Calculations on orthorhombic FePZr (space group #62) with DFT-r2SCAN yield a density of 6.78 g/cm³, an energy above competing phases of 24 meV/atom, a cohesive energy of 5.59 eV/atom and a states at Fermi level of 0.41 per eV per atom. Calculations on monoclinic Cu₃Li₅Mn₄O₁₂ (space group #12) with r²SCAN+U yield a density of 4.78 g/cm³ and an energy above competing phases of -2 meV/atom. Calculations on hexagonal FeIr₃U₂ (space group #194) with DFT-r2SCAN yield a density of 17.66 g/cm³, an energy above competing phases of -29 meV/atom, a cohesive energy of 6.76 eV/atom and a states at Fermi level of 0.83 per eV per atom. In experiments on MgSiO3 (phase not stated), the density is 3.19 g/cm³ (monoclinic). Calculations on MgSiO3 post-perovskite (space group Cmcm) with DFT-r2SCAN yield a density of 4.10 g/cm³, an energy above competing phases of 246 meV/atom and a cohesive energy of 5.80 eV/atom.